DFT results

Within r2SCAN on r2SCAN+rVV10 geometries, adsorbed atomic Cl on Ru(0001), with a quarter layer of O in hcp hollows (2×2) (coverage 0.99 per nm²) is found to have a work function with the adsorbate present of 5.16 eV. The adsorbed product of the step SiH2* → SiH* + H* (earlier: SiH4 dissociates at its bond to H, then the fragment gives H to the face) on clean Mo(110) surface (θ = 0.89 nm⁻²) was studied in r2SCAN on r2SCAN+rVV10 geometries (remark: the product may have lower forms), where its work function with the adsorbate present equals 4.65 eV.